When the breaking of the W-O bond in a cluster model of WO3, WO2(OH)-OWO2OH, on reaction with HF2⁻ in the aqueous phase (with 4 extra explicit water molecules and 1 M etchant, route where the new group first attaches to the metal) is calculated with LC-ωPBE-D3(BJ)/SMD//B3LYP-D4 (remark: this method missed its lab check; includes the metal's uptake of water; the metal may hold too few waters; forms with a further bridge, which can be much lower, were left out), the Gibbs free energy of the third intermediate (bond intact, new non-water ligand on the metal) relative to the separated reactants at 25 °C is -90.2 kJ mol⁻¹, the ΔG‡ of TS4 (W–O bond scission) measured from the separated reactants at 25 °C is -61.0 kJ mol⁻¹ and the ΔG(separated reactants → product complex) at 25 °C is -77.8 kJ mol⁻¹.
When the breaking of the Al-As bond in a cluster model of AlAs, Al(OH)2(H2O)-AsH2, on reaction with H3PO4 in the aqueous phase (with 3 extra explicit water molecules and 1 M etchant, route where the new group first attaches to the metal) is calculated with ωB97M-V/C-PCM//B3LYP-D4 (remark: this method missed its lab check; includes the metal's uptake of water; the metal may hold too few waters), the Gibbs free energy of the third intermediate (bond intact, new non-water ligand on the metal) relative to the separated reactants at 25 °C is -60.4 kJ mol⁻¹ and the ΔG(separated reactants → product complex) at 25 °C is -104.6 kJ mol⁻¹.